First-principles data

Within LAK ΔSCF on r2SCAN geometries, an In atom (neighbours O at 2.12, 2.17, 2.18 and 2.20 Å; H at 1.86 Å; nearest metal Zn at 3.17 Å; 1.86 Å from the defect) at an O vacancy with one H 2.0 Å away (charge -1; as H on metal; the missing O was bonded to 1 In, 1 Ga and 1 Zn; the metals nearest to the vacant site are Zn at 1.6 Å, Ga at 1.7 Å, In at 2.3 Å, Zn at 3.4 Å and In at 3.4 Å) in non-crystalline In–Ga–Zn oxide with [In]:[Ga]:[Zn] = 5:1:6 (remark: not checked against measurements; a learned potential made the glass; it may ionize in a larger cell; metals trap two of the electrons, and in HSE06 such forms are almost never as stable as charge +1; without the cell's charged background, about 0.2 eV higher per unit of positive charge) is found to have a core-level In 3d binding-energy shift (relative to its element's mean in the defect-free film) of -0.04 eV.